DFT results

Task: estimate the PBEsol+DMFT result for V2CSn MAX phase (P63/mmc).
Answer: maximum dynamically screened moment of a d shell in the paramagnetic state 0.219 Bohr magnetons, highest instantaneous on-site magnetic moment of the d electrons 1.819 Bohr magnetons and quasiparticle mass enhancement 1.261

Q: What does PBEsol give for YWB₄ (P6/mmm)?
A: The (ρλ)_ab is 8.912 10⁻¹⁶ Ω m², the ρλ along the c-axis is 13.73 10⁻¹⁶ Ω m², the Poisson's ratio (Voigt–Reuss–Hill average) is 0.173, the longitudinal wave velocity of the polycrystalline aggregate is 7.672 km s⁻¹, the transverse sound velocity v_t of the polycrystalline aggregate is 4.822 km s⁻¹ and the θ_D from the mean sound velocity is 736.8 K.

Task: estimate the PBEsol result for Ca3TaN3 (Cmcm).
Answer: bulk modulus B_0 87 GPa

Q: What does HSE06 give for TiHfC₂ (R-3m)?
A: The mean density of states in a window of roughly ±0.2 eV centred on E_F is 0.100 states/eV per atom.